{"formula": "TiSi2C3", "sg": "P63mc", "xc": "GGA-PBEsol", "remark": "without LO-TO splitting", "highest Γ-point phonon frequency [1/cm]": 853}
{"formula": "La3Sb2Se", "sg": "#164", "xc": "GGA-PBEsol", "remark": "without LO-TO splitting", "highest Γ-point phonon frequency [1/cm]": 155}
{"formula": "ScSb2S4Br", "sg": "#12", "xc": "PET-MAD-S 1.6 (machine-learned potential)", "remark": "without LO-TO splitting", "highest Γ-point phonon frequency [1/cm]": 302}
{"formula": "GaAl3P2Sb2", "sg": "P-4m2", "xc": "r²SCAN", "remark": "without LO-TO splitting", "highest Γ-point phonon frequency [1/cm]": 405}
{"formula": "Al3Ga2P4As", "sg": "#44", "case": "under 2 GPa", "xc": "r²SCAN", "remark": "without LO-TO splitting", "highest Γ-point phonon frequency [1/cm]": 478}
{"formula": "Ag4RhCu", "sg": "I422", "xc": "MACE-MPA-0 (machine-learned potential)", "remark": "without LO-TO splitting", "highest Γ-point phonon frequency [1/cm]": 256}
{"formula": "ordered In0.5Ga0.5Se", "sg": "#140", "case": "with the lattice vectors of InGaTe2", "xc": "r²SCAN", "remark": "without LO-TO splitting", "highest Γ-point phonon frequency [1/cm]": 249}
{"formula": "ordered In0.25Al0.75As", "sg": "#156", "xc": "r²SCAN", "remark": "without LO-TO splitting", "highest Γ-point phonon frequency [1/cm]": 378}
{"formula": "GeSi2", "sg": "#119", "xc": "GGA-PBEsol", "remark": "without LO-TO splitting", "highest Γ-point phonon frequency [1/cm]": 478}
{"formula": "Rh4TiHf3Sb4", "sg": "#215", "xc": "GGA-PBEsol", "remark": "without LO-TO splitting", "highest Γ-point phonon frequency [1/cm]": 237}
{"formula": "FeNaS3", "sg": "#148", "xc": "GGA-PBEsol", "remark": "without LO-TO splitting", "highest Γ-point phonon frequency [1/cm]": 437}
{"formula": "Ge2Si", "sg": "#119", "xc": "r²SCAN", "remark": "without LO-TO splitting", "highest Γ-point phonon frequency [1/cm]": 407}